## a free-standing (101) film of 6 cation layers cut from tetragonal (P42/nmc) Hf0.5Zr0.5O2, indexed on a 3.6 × 3.6 × 5.2 Å cell, Hf and Zr in alternate planes, bare, doped with 1 Ce for Hf per 45 Å² cell, dopants in the middle layers
one-shot HSE06 on r2SCAN+rVV10 orbitals and geometries results
remark: not checked against measurements
energy of solution per Ce ion, fluorite CeO2 taken up, monoclinic HfO2 given off: 0.215 eV per Ce